| crystal | symmetry | method | result |
|---|---|---|---|
| SrPd4B | Pnma | r²SCAN | intraband plasma frequency 3.26 eV; RMS Fermi velocity 5.10 ×10⁵ m/s; bulk resistivity × electron mean free path 24.6 ×10⁻¹⁶ Ω m²; minimum plasma frequency 2.45 eV; max. plasma freq. 4.15 eV; product of bulk resistivity and mean free path (ρ_0λ) along the optimal axis 16.0 ×10⁻¹⁶ Ω m² |
| scandium titanium gallium nitride (Sc2TiGaN) | P4/mmm, No. 123 | r²SCAN | intraband plasma frequency 2.84 eV; RMS Fermi velocity 3.49 ×10⁵ m/s; bulk resistivity × electron mean free path 21.6 ×10⁻¹⁶ Ω m²; minimum plasma frequency 2.62 eV; max. plasma freq. 3.24 eV; product of bulk resistivity and mean free path (ρ_0λ) along the optimal axis 17.2 ×10⁻¹⁶ Ω m² |
| strontium rhodium germanide (Sr3Rh4Ge4) | Immm, No. 71 | r²SCAN | intraband plasma frequency 3.09 eV; RMS Fermi velocity 4.37 ×10⁵ m/s; bulk resistivity × electron mean free path 25.5 ×10⁻¹⁶ Ω m²; minimum plasma frequency 1.91 eV; max. plasma freq. 4.11 eV; product of bulk resistivity and mean free path (ρ_0λ) along the optimal axis 15.1 ×10⁻¹⁶ Ω m² |
| Sr-Mg-Ga compound SrMg2Ga | P4/nmm, No. 129 | r²SCAN | intraband plasma frequency 3.84 eV; RMS Fermi velocity 5.76 ×10⁵ m/s; bulk resistivity × electron mean free path 20.7 ×10⁻¹⁶ Ω m²; minimum plasma frequency 1.92 eV; max. plasma freq. 4.51 eV; product of bulk resistivity and mean free path (ρ_0λ) along the optimal axis 15.3 ×10⁻¹⁶ Ω m² |
| copper palladium selenide (CuPdSe) | C2/m, No. 12 | r²SCAN | intraband plasma frequency 3.83 eV; RMS Fermi velocity 4.23 ×10⁵ m/s; bulk resistivity × electron mean free path 15.2 ×10⁻¹⁶ Ω m²; minimum plasma frequency 3.39 eV; max. plasma freq. 4.47 eV; product of bulk resistivity and mean free path (ρ_0λ) along the optimal axis 12.5 ×10⁻¹⁶ Ω m² |
| Ni-Zn-Ga compound NiZnGa | Amm2, No. 38 | r²SCAN | intraband plasma frequency 6.29 eV; RMS Fermi velocity 7.60 ×10⁵ m/s; bulk resistivity × electron mean free path 10.4 ×10⁻¹⁶ Ω m²; minimum plasma frequency 5.26 eV; max. plasma freq. 6.82 eV; product of bulk resistivity and mean free path (ρ_0λ) along the optimal axis 9.32 ×10⁻¹⁶ Ω m² |
| magnesium copper aluminum silicide (Mg9Cu2Al3Si7) | P-6, No. 174 | r²SCAN | intraband plasma frequency 3.10 eV; RMS Fermi velocity 6.47 ×10⁵ m/s; bulk resistivity × electron mean free path 35.4 ×10⁻¹⁶ Ω m²; minimum plasma frequency 1.35 eV; max. plasma freq. 5.02 eV; product of bulk resistivity and mean free path (ρ_0λ) along the optimal axis 14.4 ×10⁻¹⁶ Ω m² |
| yttrium zirconium antimonide (YZrSb) | P4/nmm, No. 129 | r2SCAN+rVV10 | intraband plasma frequency 3.30 eV; RMS Fermi velocity 3.92 ×10⁵ m/s; bulk resistivity × electron mean free path 19.9 ×10⁻¹⁶ Ω m²; minimum plasma frequency 2.07 eV; max. plasma freq. 3.77 eV; product of bulk resistivity and mean free path (ρ_0λ) along the optimal axis 15.7 ×10⁻¹⁶ Ω m² |
| uranium chromium phosphide (UCr5P3) | P2_1/m, No. 11 | r²SCAN | intraband plasma frequency 0.95 eV; RMS Fermi velocity 1.20 ×10⁵ m/s; bulk resistivity × electron mean free path 74.2 ×10⁻¹⁶ Ω m²; minimum plasma frequency 0.72 eV; max. plasma freq. 1.25 eV; product of bulk resistivity and mean free path (ρ_0λ) along the optimal axis 45.6 ×10⁻¹⁶ Ω m² |
| La-Rh-In compound La6RhIn3 | Pnnm, No. 58 | r²SCAN | intraband plasma frequency 1.74 eV; RMS Fermi velocity 2.14 ×10⁵ m/s; bulk resistivity × electron mean free path 37.8 ×10⁻¹⁶ Ω m²; minimum plasma frequency 1.68 eV; max. plasma freq. 1.85 eV; product of bulk resistivity and mean free path (ρ_0λ) along the optimal axis 36.0 ×10⁻¹⁶ Ω m² |
| LiSc2Ir | Fm-3m | r²SCAN | intraband plasma frequency 4.01 eV; RMS Fermi velocity 4.30 ×10⁵ m/s; bulk resistivity × electron mean free path 13.2 ×10⁻¹⁶ Ω m² |
| CaPd2In7 | I4/mmm | r²SCAN | intraband plasma frequency 5.64 eV; RMS Fermi velocity 9.52 ×10⁵ m/s; bulk resistivity × electron mean free path 15.3 ×10⁻¹⁶ Ω m²; minimum plasma frequency 4.97 eV; max. plasma freq. 5.95 eV; product of bulk resistivity and mean free path (ρ_0λ) along the optimal axis 13.8 ×10⁻¹⁶ Ω m² |
| silver aluminum fluoride (Ag2AlF6) | P2_1/c, No. 14 | r²SCAN | intraband plasma frequency 0.66 eV; RMS Fermi velocity 1.20 ×10⁵ m/s; bulk resistivity × electron mean free path 143 ×10⁻¹⁶ Ω m²; minimum plasma frequency 0.18 eV; max. plasma freq. 0.89 eV; product of bulk resistivity and mean free path (ρ_0λ) along the optimal axis 79.2 ×10⁻¹⁶ Ω m² |
| Cu-Ag-In compound CuAg2In4 | C2/m, No. 12 | r²SCAN | intraband plasma frequency 7.23 eV; RMS Fermi velocity 10.9 ×10⁵ m/s; bulk resistivity × electron mean free path 10.9 ×10⁻¹⁶ Ω m²; minimum plasma frequency 6.35 eV; max. plasma freq. 7.64 eV; product of bulk resistivity and mean free path (ρ_0λ) along the optimal axis 10.1 ×10⁻¹⁶ Ω m² |
| La-Pd-Pt compound La2Pd5Pt5 | Pmmm, No. 47 | r²SCAN | intraband plasma frequency 4.31 eV; RMS Fermi velocity 4.13 ×10⁵ m/s; bulk resistivity × electron mean free path 12.4 ×10⁻¹⁶ Ω m²; minimum plasma frequency 3.62 eV; max. plasma freq. 4.88 eV; product of bulk resistivity and mean free path (ρ_0λ) along the optimal axis 9.11 ×10⁻¹⁶ Ω m² |
| Ca-Cu-Ag-Al compound Ca2Cu3AgAl4 | P-4m2, No. 115 | r²SCAN | intraband plasma frequency 5.91 eV; RMS Fermi velocity 7.28 ×10⁵ m/s; bulk resistivity × electron mean free path 10.7 ×10⁻¹⁶ Ω m²; minimum plasma frequency 4.42 eV; max. plasma freq. 6.53 eV; product of bulk resistivity and mean free path (ρ_0λ) along the optimal axis 8.78 ×10⁻¹⁶ Ω m² |
| Sr-Ag-Sn compound Sr2AgSn8 | P4/mmm, No. 123 | r²SCAN | intraband plasma frequency 5.23 eV; RMS Fermi velocity 8.23 ×10⁵ m/s; bulk resistivity × electron mean free path 15.9 ×10⁻¹⁶ Ω m²; minimum plasma frequency 4.84 eV; max. plasma freq. 5.42 eV; product of bulk resistivity and mean free path (ρ_0λ) along the optimal axis 15.3 ×10⁻¹⁶ Ω m² |
| Ti-Pd-In compound Ti3PdIn2 | P4/mmm, No. 123 | r²SCAN | intraband plasma frequency 3.12 eV; RMS Fermi velocity 3.80 ×10⁵ m/s; bulk resistivity × electron mean free path 20.4 ×10⁻¹⁶ Ω m²; minimum plasma frequency 1.72 eV; max. plasma freq. 3.62 eV; product of bulk resistivity and mean free path (ρ_0λ) along the optimal axis 14.9 ×10⁻¹⁶ Ω m² |
| Ca-Au-Zn-Ga compound CaAu2Zn2Ga2 | R-3m, No. 166 | r²SCAN | intraband plasma frequency 6.03 eV; RMS Fermi velocity 9.36 ×10⁵ m/s; bulk resistivity × electron mean free path 13.2 ×10⁻¹⁶ Ω m²; minimum plasma frequency 4.48 eV; max. plasma freq. 6.67 eV; product of bulk resistivity and mean free path (ρ_0λ) along the optimal axis 11.2 ×10⁻¹⁶ Ω m² |
| yttrium nickel gallium silicide (Y2Ni4GaSi3) | P-4m2, No. 115 | r²SCAN | intraband plasma frequency 4.61 eV; RMS Fermi velocity 4.76 ×10⁵ m/s; bulk resistivity × electron mean free path 11.5 ×10⁻¹⁶ Ω m²; minimum plasma frequency 3.40 eV; max. plasma freq. 5.11 eV; product of bulk resistivity and mean free path (ρ_0λ) along the optimal axis 9.33 ×10⁻¹⁶ Ω m² |
| Ca-Cu-Ga compound Ca3Cu2Ga4 | C2/m, No. 12 | r²SCAN | intraband plasma frequency 3.57 eV; RMS Fermi velocity 4.54 ×10⁵ m/s; bulk resistivity × electron mean free path 18.9 ×10⁻¹⁶ Ω m²; minimum plasma frequency 2.95 eV; max. plasma freq. 4.28 eV; product of bulk resistivity and mean free path (ρ_0λ) along the optimal axis 13.9 ×10⁻¹⁶ Ω m² |
| Ag-Au-In compound Ag2Au8In | C2/m, No. 12 | r²SCAN | intraband plasma frequency 6.57 eV; RMS Fermi velocity 10.6 ×10⁵ m/s; bulk resistivity × electron mean free path 12.8 ×10⁻¹⁶ Ω m²; minimum plasma frequency 6.33 eV; max. plasma freq. 6.99 eV; product of bulk resistivity and mean free path (ρ_0λ) along the optimal axis 11.6 ×10⁻¹⁶ Ω m² |
| Rh-Pt-Ga compound RhPtGa4 | P4/mmm, No. 123 | r²SCAN | intraband plasma frequency 7.60 eV; RMS Fermi velocity 9.57 ×10⁵ m/s; bulk resistivity × electron mean free path 8.50 ×10⁻¹⁶ Ω m²; minimum plasma frequency 7.56 eV; max. plasma freq. 7.62 eV; product of bulk resistivity and mean free path (ρ_0λ) along the optimal axis 8.40 ×10⁻¹⁶ Ω m² |
| Hf-Ti-Rh compound Hf4TiRh5 | P4/mmm, No. 123 | r²SCAN | intraband plasma frequency 5.33 eV; RMS Fermi velocity 4.58 ×10⁵ m/s; bulk resistivity × electron mean free path 8.37 ×10⁻¹⁶ Ω m²; minimum plasma frequency 3.70 eV; max. plasma freq. 5.98 eV; product of bulk resistivity and mean free path (ρ_0λ) along the optimal axis 6.67 ×10⁻¹⁶ Ω m² |
| NiSbTe | Pmn21 | r²SCAN | intraband plasma frequency 4.36 eV; RMS Fermi velocity 5.23 ×10⁵ m/s; bulk resistivity × electron mean free path 14.5 ×10⁻¹⁶ Ω m²; minimum plasma frequency 4.17 eV; max. plasma freq. 4.64 eV; product of bulk resistivity and mean free path (ρ_0λ) along the optimal axis 12.8 ×10⁻¹⁶ Ω m² |
| Ca-Ga-Al compound Ca4GaAl3 | Pmm2, No. 25 | r²SCAN | intraband plasma frequency 4.10 eV; RMS Fermi velocity 6.22 ×10⁵ m/s; bulk resistivity × electron mean free path 19.5 ×10⁻¹⁶ Ω m²; minimum plasma frequency 2.17 eV; max. plasma freq. 6.12 eV; product of bulk resistivity and mean free path (ρ_0λ) along the optimal axis 9.77 ×10⁻¹⁶ Ω m² |
| barium gold nitride (BaAuN) | C2/m, No. 12 | r2SCAN+rVV10 | intraband plasma frequency 0.82 eV; RMS Fermi velocity 2.30 ×10⁵ m/s; bulk resistivity × electron mean free path 183 ×10⁻¹⁶ Ω m²; minimum plasma frequency 0.64 eV; max. plasma freq. 1.06 eV; product of bulk resistivity and mean free path (ρ_0λ) along the optimal axis 118 ×10⁻¹⁶ Ω m² |
| lanthanum osmium chloride (La3OsCl3) | P2_1/m, No. 11 | r2SCAN+rVV10 | intraband plasma frequency 0.63 eV; RMS Fermi velocity 2.27 ×10⁵ m/s; bulk resistivity × electron mean free path 310 ×10⁻¹⁶ Ω m²; minimum plasma frequency 0.22 eV; max. plasma freq. 1.03 eV; product of bulk resistivity and mean free path (ρ_0λ) along the optimal axis 123 ×10⁻¹⁶ Ω m² |
| yttrium silicide (Y4Si7) | Pmm2, No. 25 | r²SCAN | intraband plasma frequency 3.22 eV; RMS Fermi velocity 4.55 ×10⁵ m/s; bulk resistivity × electron mean free path 23.0 ×10⁻¹⁶ Ω m²; minimum plasma frequency 2.37 eV; max. plasma freq. 3.67 eV; product of bulk resistivity and mean free path (ρ_0λ) along the optimal axis 17.9 ×10⁻¹⁶ Ω m² |
| lanthanum rhodium carbide (LaRhC2) | Cc, No. 9 | r²SCAN | intraband plasma frequency 0.52 eV; RMS Fermi velocity 1.59 ×10⁵ m/s; bulk resistivity × electron mean free path 315 ×10⁻¹⁶ Ω m²; minimum plasma frequency 0.33 eV; max. plasma freq. 0.65 eV; product of bulk resistivity and mean free path (ρ_0λ) along the optimal axis 209 ×10⁻¹⁶ Ω m² |
| Mg-Ir-Pd-Ga compound Mg3IrPd2Ga3 | P-62m, No. 189 | r²SCAN | intraband plasma frequency 4.53 eV; RMS Fermi velocity 6.48 ×10⁵ m/s; bulk resistivity × electron mean free path 16.7 ×10⁻¹⁶ Ω m²; minimum plasma frequency 4.46 eV; max. plasma freq. 4.56 eV; product of bulk resistivity and mean free path (ρ_0λ) along the optimal axis 15.3 ×10⁻¹⁶ Ω m² |
| Fe-Ni-Pt compound Fe4Ni5Pt3 | P-1, No. 2 | r²SCAN | intraband plasma frequency 4.74 eV; RMS Fermi velocity 3.77 ×10⁵ m/s; bulk resistivity × electron mean free path 12.2 ×10⁻¹⁶ Ω m²; minimum plasma frequency 4.41 eV; max. plasma freq. 5.09 eV; product of bulk resistivity and mean free path (ρ_0λ) along the optimal axis 10.6 ×10⁻¹⁶ Ω m² |